DFT results

We ran r2SCAN+rVV10 on the (101̄) facet of PdN₆O₁₄ [P2₁/c] and found that its surface energy per unit area is 0.2 J/m^2.
When the (201̄) facet of Cd₂Ge₂As₃P [C2] is calculated with r²SCAN, the surface energy per unit area is 0.7 J/m^2.
When Ba4In6O13 [Iba2] is calculated with r2SCANh, the formation energy is -2.2 eV per atom.
When the (100) facet of HfPt₃ [Pmmn] is calculated with r²SCAN, the WF is 5.0 eV.
We ran r²SCAN on Bi6Ti3WO18 [P1] and found that its density is 8.44 g/cm³, its energy above the convex hull of competing phases is 0 meV per atom and its E_coh is 5.25 eV per atom.
We ran HSE06+D3 on PdPS [P1] (spin-restricted) and found that its atomic volume is 17 Å^3/atom.
We ran r²SCAN on Sr₂CaRh [Cmcm] and found that its atomic volume is 35 Å^3/atom.
When CuBe2GaS4 [I-4] is calculated with r²SCAN, the magnetic moment per atom is 0.0 Bohr magnetons per atom.